Calculated properties

DFT-LDA run on Mo4ReS8Se2 (space group Cm, #8), 2D form, 1 layer (remark: doubtful) finished: work function = 4.30 eV